Simulation summary

Calculations on Fe2Pt3Cu in P4/mmm with DFT (r2SCAN) yield a first-neighbor distance r(Fe–Pt) of 2.65 Å and a first-neighbor distance r(Pt–Cu) of 2.66 Å.
With r²SCAN+rVV10, we obtain for Sr4RhCl3 in P2/c a first-neighbor distance r(Sr–Rh) of 2.88 Å and a first-neighbor distance r(Sr–Cl) of 2.94 Å.
With DFT (r2SCAN), we obtain for Li4Yb3Ge2N6 in C2/m a first-neighbor distance r(Ge–N) of 1.82 Å, a first-neighbor distance r(Li–N) of 1.94 Å and a first-neighbor distance r(Yb–N) of 2.41 Å.
With r²SCAN+U, we obtain for Cu3RhF9 in Cc a first-neighbor distance r(Cu–F) of 1.82 Å and a first-neighbor distance r(Rh–F) of 1.95 Å.
With DFT (r2SCAN), we obtain for Au6Zn2Sn in C2/m a first-neighbor distance r(Au–Zn) of 2.67 Å and a first-neighbor distance r(Au–Sn) of 2.83 Å.
With DFT (r2SCAN), we obtain for beta-trimagnesium diarsenide a first-neighbor distance r(Mg–As) of 2.60 Å.
With r²SCAN+rVV10, we obtain for IrNb3S8 in C2/m a first-neighbor distance r(Ir–S) of 2.42 Å and a first-neighbor distance r(Nb–S) of 2.46 Å.
Calculations on TiFeIrSn in F-43m with DFT (r2SCAN) yield a first-neighbor distance r(Fe–Sn) of 2.70 Å, a first-neighbor distance r(Ti–Fe) of 2.70 Å and a first-neighbor distance r(Ti–Ir) of 2.70 Å.
Calculations on V6AlSn in Pm-3 with DFT (r2SCAN) yield a NN V–V separation of 2.40 Å, a first-neighbor distance r(V–Al) of 2.75 Å and a first-neighbor distance r(V–Sn) of 2.78 Å.
With r²SCAN+U, we obtain for Rb3PuBr7 in Cm a first-neighbor distance r(Pu–Br) of 2.75 Å and a first-neighbor distance r(Rb–Br) of 3.35 Å.
Calculations on Li2Pd(SO4)2 in P-1 with DFT (r2SCAN) yield a first-neighbor distance r(S–O) of 1.45 Å, a first-neighbor distance r(Li–O) of 2.01 Å and a first-neighbor distance r(Pd–O) of 2.02 Å.
Calculations on W2Pd9Cu in P4/mmm with DFT (r2SCAN) yield a first-neighbor distance r(W–Pd) of 2.64 Å, a NN Pd–Pd separation of 2.73 Å and a first-neighbor distance r(Pd–Cu) of 2.75 Å.